DFT results

When K3AcNp2S6 (C2/m) is calculated with r²SCAN+rVV10 shifted to the HSE06 gap, the refractive index n for 589 nm light polarised normal to (001) is 2.16, the nb(589 nm) is 2.90 and the refractive index na at 589 nm is 2.92.

We ran r2SCAN meta-GGA on Y5Rh2Te (I4/mcm) (remark: metallic, and in good metals electrons carry most of the heat) and found that its ratio of bulk to shear moduli (K/G) is 3.30, its longitudinal speed of sound is 3.75 km/s, its transverse elastic wave velocity vt is 1.74 km/s, its vm is 1.96 km/s, its θD is 199 K and its minimal lattice thermal conductivity (k_min) is 0.47 W/mK.